## missing O atom with H added, near the boundary of amorphous Al2O3 on amorphous In3GaZn2O8, at a depth of 2.6 Å in amorphous In3GaZn2O8 from interface 1
HSE06 results
remark: one site in one model; the defect moves or rebonds away from this site; a lower structure may be missing; the passivant doesn't stay bonded at the defect; includes a wider rearrangement of the stack; its depth differs with its charge; not checked against measurements
H dissociation energy to interstitial H 5.3 Å into a-In3GaZn2O8, EF at the VBM of a-In3GaZn2O8: -0.04 eV
binding energy versus interstitial H 5.3 Å into amorphous In3GaZn2O8, positive if bound, EF at the center of the a-In3GaZn2O8 band gap: -0.04 eV

## gaseous NiH, name: nickel monohydride
ωB97X-D3(BJ) results
vibrational zero-point energy: 0.117 eV
harmonic frequency ωe: 1882 1/cm

## Al-doped tetragonal (P42/nmc) Hf0.5Zr0.5O2 with Al on 6.25% of cation sites and compensating vacancies on 1.56% of O sites, Hf15Zr15Al2O63 SQS supercell, one configuration, matched to the polar phase's (111) plane at +3% biaxial strain, own lowest-energy orientation
r²SCAN results
remark: not checked against measurements; the tetragonal cell is distorted, and is tetragonal only on average
shortest axis of the pseudocubic unit cell: 5.100 angstrom
intermediate pseudocubic lattice parameter: 5.115 angstrom
longest pseudocubic axis: 5.252 angstrom

## reaction Ru(C2H5)Cp(CO)2* → Ru(cyclo[CCHCHCHCH])(C2H5)(CO)2* + H* on Ru(10-15) precovered with 8.9 NH per nm², in-plane cell area 1.69 nm²
harmonic transition-state theory on RPBE//rev-vdW-DF2 results
remark: may be too fast, as any rise to the separated fragments isn't counted; the reactant is unbound in this method, so this means little
log10(kf/s⁻¹) at 200 °C: 4.3
log10(kf/s⁻¹) at 300 °C: 5.9
log10(kf/s⁻¹) at 400 °C: 7.1

## low-density a-InGaZnO4 model with ρ = 4.75 g·cm⁻³, O atom (neighbours Ga at 1.92 Å (which has 4 O), In at 2.19 Å (5 O), In at 2.23 Å (5 O), Zn at 2.23 Å (4 O); 3.85 Å from the defect) at an O vacancy (charge 0; the missing O was bonded to 2 Ga and 1 Zn; nearest metals Ga at 2.1 Å, Ga at 2.4 Å, Zn at 2.6 Å, In at 3.6 Å and In at 3.6 Å)
r²SCAN results
remark: not checked against measurements; a learned potential made the glass; with the core hole its sign may differ
initial-state chemical shift of the O 1s binding energy from its mean in the defect-free film: 0.03 eV
defect-induced initial-state shift in the O 1s binding energy of the same atom: 0.47 eV

## wurtzite AlN doped with 33.3% Sc on the cation sites, (0001)-oriented film at 0% biaxial strain, single Al32Sc16N48 special quasirandom structure, monodomain
LDA results
remark: not checked against measurements
piezoelectric stress constant e33: 2.86 C m⁻²
piezoelectric stress constant e31: -0.83 C m⁻²
piezoelectric stress constant e15: -0.26 C m⁻²
effective thin-film piezoelectric coefficient e31,f: -3.01 C m⁻²

## dissociation of adsorbed Al(CH3CH(CH2)CH3)2Cl into adsorbed Al(CH3CH(CH2)CH3)Cl and CH3CH(CH2)CH3 on Al-terminated Al3Ti(110)
RPBE//rev-vdW-DF2 results
remark: this method puts whole depositions too far uphill
ΔE_rxn (species adsorbed separately): -0.48 eV

## gas-phase reaction RhCl(PF3)2 + HCOOH → Rh(HCOO)(PF3)2 + HCl
PBE0-D3(BJ)//ωB97X-D3(BJ) results
remark: the same calculation in ωB97M-V missed its lab check on activation energies; the saddle lies below the separated products
298 K activation enthalpy for the singlet channel measured from the separated-reactant asymptote: -32.6 kJ/mol

## amorphous phase of In-Ga-Zn-O with 10:1:1 cation stoichiometry, O atom (neighbours Ga at 1.90 Å (which has 5 O), Zn at 2.07 Å (5 O), In at 2.20 Å (6 O), In at 2.27 Å (7 O)), non-defective cell, melt-quench realization 3, spectrum broadened by 1 eV, photon energies calibrated using the experimental ZnO peak
r²SCAN with half a core hole results
remark: not checked against measurements; a learned potential made the glass
peak absorption cross section at the oxygen K edge (1st peak out of 3): 0.85 Mb
O K-edge XAS peak cross-section (peak 2 of 3): 0.82 Mb
O K-edge absorption cross section at the 3rd of 3 peaks: 1.03 Mb

## 3C-silicon carbide (F-43m), K-for-C substitution
r²SCAN with HSE06 band edges results
remark: an unsure finite-size correction
ZPL for capture of a valence-band hole (initial charge state +2): 1.30 eV
structural relaxation energy after a defect of charge +2 captures a hole: 0.22 eV
mean energy of the phonons coupled to hole capture by a centre of charge +2: 77 meV
Huang–Rhys factor S (lower bound, hole capture, q = +2): 2.8
classical hole capture barrier (q = +2): 1.34 eV
photoluminescence linewidth at 300 K for recombination of a valence-band hole with the defect in charge state +2: 0.32 eV

## formation of the CBr⁺/Br⁻ ion pair in electron collisions with free CBr2 molecules
ωB97M-V//ωB97X-D3(BJ) results
remark: not checked against measurements
thermochemical onset at 0 K: 8.09 eV

## hydroxylated wz-ZnO(0001) (5.6 μ-OH nm⁻²), surface Zn atom (bonded to 4 O, and to Cl of the adsorbate; 1.0 Å below the adsorbate-free surface's top heavy atom) beside the adsorbed product of the step O-H* + MoO2Cl2 → O-MoO2Cl* + HCl, surface coverage 0.92 nm⁻²
r²SCAN ΔSCF on r²SCAN+rVV10 geometries results
remark: its lab check passed, but had no case like this; the slab has an unscreened polarization field; the slab's own field lowers the top's lines by roughly 0.2 eV against the substrate's; the product may have lower forms
ΔEB(Zn 2p3/2) relative to the substrate line: 0.38 eV
Zn 2p3/2 initial-state shift vs. the substrate line: 0.12 eV